compound; symmetry; theory; clamped-ion permittivity ε∞ computed with the r2SCAN functional; expt.
rock-salt IK; -; r²SCAN; 2.78; electronic permittivity = 2.68 (low temperature)
AsO8PSb2; Pm, monoclinic; r²SCAN; 3.57; -